Relaxed structures from a DFT study of the aqueous equilibrium [Pt(SO4)(H2O)3] + SO4²⁻ ⇌ [Pt(SO4)2(H2O)2]²⁻ + H2O; ligand, in any protonation state: sulfate

They can include metastable forms and fragments. Learned potentials proposed many of the starting structures.

A dissolved species (4 H, 10 O, 1 Pt and 2 S atoms, charge -2, singlet), relaxed in B3LYP-D4 in a continuum of water:
17
pbc="F F F"
Pt -0.127 0.584 -0.315
O -0.724 0.725 1.615
S 0.302 0.562 2.772
O 1.37 1.578 2.544
O 0.853 -0.795 2.729
O -0.447 0.842 3.994
O -1.624 -0.75 -0.598
S -1.331 -2.134 -1.245
O -0.436 -2.889 -0.366
O -0.681 -1.863 -2.56
O -2.638 -2.763 -1.415
O 1.318 2.022 0.014
O 0.439 0.435 -2.293
H 0.054 -0.452 -2.596
H 1.512 1.962 1.007
H 2.145 1.809 -0.452
H 0.017 1.127 -2.834

A dissolved species (2 H, 9 O, 1 Pt and 2 S atoms, charge -2, singlet), relaxed in B3LYP-D4 in a continuum of water:
14
pbc="F F F"
Pt -0.334 -0.371 -0.24
O -0.488 0.231 -2.19
S -0.455 -1.191 -2.815
O -0.362 -2.005 -1.502
O 0.733 -1.369 -3.623
O -1.693 -1.472 -3.512
O -0.423 1.429 0.711
S 0.736 1.906 1.629
O 1.957 2.031 0.83
O 0.284 3.176 2.194
O 0.897 0.864 2.685
O -0.127 -1.243 1.622
H -0.995 -1.468 2
H 0.27 -0.519 2.21

A dissolved species (4 H, 10 O, 1 Pt and 2 S atoms, charge -2, singlet), relaxed in B3LYP-D4 in a continuum of water:
17
pbc="F F F"
Pt 0.366 0.555 -0.094
O 1.579 -1.049 0.142
S 1.543 -2.23 -0.87
O 1.818 -1.648 -2.215
O 2.614 -3.129 -0.447
O 0.217 -2.851 -0.829
O -0.152 0.342 1.852
S -1.651 0.256 2.259
O -1.651 0.246 3.72
O -2.312 1.48 1.721
O -2.234 -0.953 1.674
O -0.865 2.2 -0.281
O 1.013 0.786 -2.042
H -0.377 3.026 -0.118
H 1.348 -0.132 -2.311
H -1.531 2.096 0.475
H 0.277 1.006 -2.639

A dissolved species (4 H, 10 O, 1 Pt and 2 S atoms, charge -2, singlet), relaxed in B3LYP-D4 in a continuum of water:
17
pbc="F F F"
Pt -0.019 -0.06 0.612
O 1.794 -0.451 -0.197
S 2.596 0.67 -0.919
O 1.844 1.107 -2.096
O 2.751 1.784 0.06
O 3.884 0.065 -1.249
O -0.723 -1.648 -0.425
S -2.011 -1.525 -1.29
O -1.772 -0.556 -2.361
O -2.272 -2.876 -1.782
O -3.095 -1.056 -0.38
O -1.876 0.284 1.447
O 0.753 1.538 1.668
H -1.947 -0.124 2.328
H -2.522 -0.208 0.842
H 1.601 1.779 1.171
H 1.016 1.277 2.568

A dissolved species (2 H, 9 O, 1 Pt and 2 S atoms, charge -2, singlet), relaxed in B3LYP-D4 in a continuum of water:
14
pbc="F F F"
Pt 0.07 -0.055 0.568
O 0.074 0.221 -2.904
S 0.333 1.461 -2.17
O 1.006 1.116 -0.814
O -0.944 2.161 -1.842
O 1.268 2.351 -2.854
O 1.465 -1.537 0.796
S 0.704 -2.327 1.894
O 1.454 -2.334 3.133
O -0.538 -1.408 2.003
O 0.333 -3.643 1.418
O -1.461 1.334 0.535
H -1.432 1.751 -0.39
H -2.331 0.908 0.625

A dissolved species (8 O, 1 Pt and 2 S atoms, charge -2, singlet), relaxed in B3LYP-D4 in a continuum of water:
11
pbc="F F F"
Pt 0 0 0
O -1.063 -1.61 -0.752
S -0.605 -1.466 -2.225
O 0.301 -0.224 -2.037
O 0.172 -2.616 -2.64
O -1.726 -1.165 -3.091
O -0.303 0.225 2.037
S 0.605 1.467 2.225
O 1.065 1.609 0.753
O 1.725 1.163 3.091
O -0.171 2.618 2.639

A dissolved species with 12 outer waters (28 H, 22 O, 1 Pt and 2 S atoms, charge -2, singlet), relaxed in B3LYP-D4 in a continuum of water:
53
pbc="F F F"
Pt 0.275 -0.101 0.404
O 1.995 -0.448 -0.624
S 3.041 0.638 -0.976
O 2.491 1.471 -2.06
O 3.294 1.444 0.234
O 4.232 -0.099 -1.404
O -0.614 -1.378 -0.913
S -2.007 -1.129 -1.525
O -1.923 0.028 -2.428
O -2.358 -2.365 -2.224
O -2.944 -0.856 -0.406
O -1.432 0.057 1.535
O 1.221 1.046 1.808
H -1.332 -0.626 2.271
H -2.168 -0.274 0.948
H 2.077 1.333 1.388
H 1.462 0.391 2.548
O 1.181 5.561 -3.214
H 1.388 6.366 -2.718
H 1.062 4.863 -2.52
O -0.654 -3.564 1.085
H -1.472 -3.963 0.707
H -0.432 -2.875 0.43
O 0.495 0.55 -3.829
H 1.162 0.837 -3.174
H -0.312 0.365 -3.309
O 0.86 3.608 -1.327
H 1.444 2.857 -1.563
H -0.058 3.242 -1.379
O -1.707 2.687 -1.468
H -1.778 1.758 -1.768
H -2.047 2.684 -0.543
O -0.896 -1.892 3.197
H -1.506 -2.204 3.883
H -0.862 -2.604 2.5
O -2.865 -4.448 -0.376
H -2.761 -3.755 -1.065
H -3.729 -4.268 0.025
O 1.726 -0.872 3.502
H 2.244 -1.42 2.86
H 0.835 -1.287 3.516
O -2.746 2.621 1.123
H -3.556 2.163 0.795
H -2.208 1.899 1.496
O 5.552 -1.388 0.703
H 5.172 -0.938 -0.085
H 6.112 -2.092 0.342
O 3.014 -2.254 1.49
H 3.962 -2.034 1.34
H 2.569 -1.805 0.747
O -4.784 1.198 -0.11
H -4.203 0.426 -0.292
H -5.511 0.845 0.424

A dissolved species with 12 outer waters (28 H, 22 O, 1 Pt and 2 S atoms, charge -2, singlet), relaxed in B3LYP-D4 in a continuum of water:
53
pbc="F F F"
Pt 0.105 0.021 0.611
O 1.071 0.218 -1.175
S 2.604 0.056 -1.321
O 2.893 0.415 -2.707
O 3.242 0.988 -0.359
O 2.966 -1.337 -1.019
O -1.284 -1.111 -0.344
S -2.481 -0.537 -1.146
O -2.174 0.849 -1.514
O -2.623 -1.41 -2.316
O -3.668 -0.618 -0.268
O -0.952 -0.194 2.361
O 1.511 1.13 1.607
H -0.494 0.232 3.107
H -1.877 0.261 2.287
H 2.319 1.161 1.025
H 1.778 0.695 2.494
O -6.072 -1.602 -1.267
H -6.748 -1.282 -0.651
H -5.227 -1.246 -0.912
O 0.322 3.624 1.155
H 0.374 4.276 1.87
H 0.72 2.803 1.517
O 2.438 3.731 -0.732
H 2.793 2.833 -0.571
H 1.677 3.797 -0.116
O -3.219 0.919 2.009
H -2.934 1.748 1.543
H -3.547 0.352 1.274
O -2.287 2.919 0.392
H -2.179 2.249 -0.317
H -1.372 3.169 0.653
O -0.244 -3.682 -0.673
H 0.314 -3.57 -1.479
H -0.695 -2.816 -0.577
O 0.919 -2.396 3.298
H 0.045 -2.045 3.057
H 1.32 -2.661 2.427
O 2.158 -0.055 3.793
H 1.713 -0.943 3.692
H 1.77 0.346 4.586
O 1.965 -3.159 0.914
H 2.352 -2.443 0.369
H 1.156 -3.416 0.407
O -0.095 -0.96 -3.566
H -1.004 -1.193 -3.285
H 0.254 -0.441 -2.814
O 1.796 3.002 -3.375
H 2.141 2.093 -3.283
H 1.944 3.381 -2.48
O 1.492 -3.119 -2.779
H 0.921 -2.427 -3.188
H 2.102 -2.604 -2.214
